r²SCAN predicts that trigonal Bi$_2$SSbTe$_2$ (P$\bar{3}$m1) has a mean atomic volume of 30 Å³ per atom.